Simulation summary

When tetragonal Ir₁₀CoNi (I4/mmm) is calculated with PBEsol+SOC (remark: doubtful: it includes the strain energy of another functional's geometry), the mixing enthalpy with respect to P4/mmm Ir₅Ni and P4/mmm Ir₅Co is 6.178 meV atom⁻¹.